When germanium at the carbon position in Zr4RuAlC2 (space group P-6m2) (1/8 substitution) is calculated with r2SCAN, the lattice constant a is 3.336 Å, the lattice constant c is 14.12 Å, the mean distance from the doped site to its 6 nearest neighbours is 2.512 Å and the change in volume per atom is 3.336 %.